Simulation summary

Formula & System & Theory & Remark & Binding energy (positive if bound) relative to interstitial H 5.3 Å into the amorphous In3GaZn2O8 (Fermi level at the VBM of amorphous In3GaZn2O8) [eV] & Binding energy (positive if bound) relative to interstitial H 5.3 Å into the amorphous In3GaZn2O8 (Fermi level at mid-gap of amorphous In3GaZn2O8) [eV] & Binding energy (positive if bound) relative to interstitial H 5.3 Å into the amorphous In3GaZn2O8 (Fermi level at the CBM of amorphous In3GaZn2O8) [eV] \\
\hline
C on O's site with added H near the interface of amorphous Al2O3 on amorphous In3GaZn2O8 & 5.3 Å into the amorphous In3GaZn2O8 from interface 1 & r2SCAN & one site in one model; includes a wider rearrangement of the stack; an unsure charge correction; the passivant doesn't stay bonded at the defect; its depth differs with its charge; not checked against measurements & -0.59 & -0.59 & -0.59 \\